With transition-state theory on r2SCAN+rVV10, we obtain for the reaction O-H* + HfCp(OMe)3 → O-Hf(OMe)3* + CpH (HfCp(OMe)3 = (cyclopentadienyl)trimethoxohafnium) at a full inhibitor layer of butanethiol (bound by BuSH + OH* → C4H9S* + H2O; 3.3 per nm²), less one molecule per cell, on amorphous HfO2 surface with an OH density of 6.7 nm⁻² (1.19 nm² cell, gas at 10 Pa) (remark: not checked against measurements; one patch of a glass that a learned potential made; with estimated vibrations) a log10 of the site-normalized net reaction rate in s⁻¹ at 150 °C, with competing channels neglected of -6.1, a log10 of the site-normalized net reaction rate in s⁻¹ at 250 °C, with competing channels neglected of -5.7 and a log10 of the site-normalized net reaction rate in s⁻¹ at 350 °C, with competing channels neglected of -5.9.
With transition-state theory on r2SCAN+rVV10, we obtain for bis(cyclopentadienyl)dimethylhafnium adsorbed on wz-CoO(0001) with 5.7 bridging OH nm⁻², as a model of the native oxide on cobalt (1.40 nm² cell) (remark: not checked against measurements) an activation energy for molecular desorption from the Arrhenius equation at 250 °C of 0.74 eV, a log10 of the attempt frequency for molecular desorption in s⁻¹ at 250 °C of 17.6, a log10 of the rate coefficient for molecular desorption in s⁻¹ at 150 °C of 8.7, a log10 of the rate coefficient for molecular desorption in s⁻¹ at 250 °C of 10.4, a log10 of the rate coefficient for molecular desorption in s⁻¹ at 350 °C of 11.5 and a log10 of the rate coefficient for molecular desorption in s⁻¹ at 450 °C of 12.3.
Calculations on the reaction Ru(EtCp)2 → C14H17Ru* + H* (by C-H scission; Ru(EtCp)2 = bis(ethylcyclopentadienyl)ruthenium) at a full inhibitor layer of (dimethylamino)trimethylsilane (bound by SiMe3(NMe2) → SiC5H14N* + ½ H2; 2.0 per nm²), less one molecule per cell, on clean rhodium (111) surface (0.99 nm² cell, gas at 10 Pa) with transition-state theory on rev-vdW-DF2//r2SCAN+rVV10 (remark: not checked against measurements; its electronic state is in doubt; r2SCAN+rVV10's magnetism here may be an artefact; with estimated vibrations) yield a common logarithm of the rate coefficient for the reverse process (per second) at 250 °C of 6.2 and a log10 of the reactive sticking coefficient at 250 °C of -1.7.
With transition-state theory on r2SCAN+rVV10, we obtain for MoCl5 adsorbed on a full inhibitor layer of methanesulfonic acid (bound by MeSO3H → CH3SO3* + ½ H2; 5.6 per nm²), less one molecule per cell, on bare TiN(100) (1.78 nm² cell, gas at 10 Pa) (remark: not checked against measurements; each molecule is taken to wait as the bound ion; the adsorbed precursor is ionized, so this holds only at about one per cell; with estimated vibrations) a log10 of the equilibrium site occupancy (fraction of sites) by the intact molecule at 400 °C, neglecting reactions of -1.8.